Computed values

Compound  Case  Theory  Remark  Lowest-energy charge state with the Fermi level at the valence-band maximum of monoclinic HfO₂ [e]  Thermodynamically stable charge q with EF at EC of monoclinic HfO₂ [e]
an O vacancy with added N near the interface of monoclinic HfO2(001) on amorphous SiO2  1.5 Å into the monoclinic HfO2 from interface 1  HISS  one site in one model; shallow levels aren't counted; the defect moves or rebonds away from this site; includes a wider rearrangement of the stack; a more oxidized form may be more stable  5  -1